{"compound": "Ga2InAg8", "space_group": "No. 8", "method": "DFT (r2SCAN)", "formation energy [eV per atom]": 0.00}
{"compound": "GaSc3", "space_group": "No. 221", "method": "WC", "remark": "doubtful: it includes the strain energy of another functional's geometry", "formation energy [eV per atom]": -0.34}
{"compound": "ZnPtSr", "space_group": "No. 129", "method": "PET-MAD-S 1.6 (machine-learned potential)", "formation energy [eV per atom]": -0.77}
{"compound": "La6GeTe3S2", "space_group": "C2/m", "method": "DFT-PBEsol", "formation energy [eV per atom]": -1.72}